Formula	System	Theory	Remark	Result
H-terminated (110) face of diamond	neutral Al atom on C's site, A = 1.07 nm² per surface cell	rev-vdW-DF2//r2SCAN+rVV10	r2SCAN+rVV10 missed its lab check	segregation energy from the fifth atomic layer to the top atomic layer (negative if favourable) -3.51 eV; segregation energy from the fifth atomic layer to the third atomic layer (negative if favourable) -0.37 eV; segregation energy from the fifth atomic layer to the fourth atomic layer (negative if favourable) -0.07 eV; segregation energy from the fifth atomic layer to the top atomic layer, with that site's H gone to the gas as ½ H2 (negative if favourable) -2.84 eV
H-covered diamond(110)	neutral As atom on C's site, 1.07 nm² cell	HSE06-D3(BJ)//r2SCAN+rVV10	r2SCAN+rVV10 missed its lab check; a carrier lies partly on the slab's underside; includes a rearrangement of the surface; its electronic state is in doubt	segregation energy from the fifth atomic layer to the top atomic layer (negative if favourable) -3.72 eV
bare AlN (11-20) surface	neutral S atom on N's site, in-plane supercell area of 1.07 nm²	r2SCAN+rVV10	this method missed its lab check; the reference has a trapped carrier, so it depends on that one's depth	segregation energy from the fifth atomic layer to the top atomic layer (negative if favourable) -3.11 eV; segregation energy from the fifth atomic layer to the second atomic layer (negative if favourable) -1.38 eV; segregation energy from the fifth atomic layer to the third atomic layer (negative if favourable) -0.74 eV; segregation energy from the fifth atomic layer to the fourth atomic layer (negative if favourable) -0.31 eV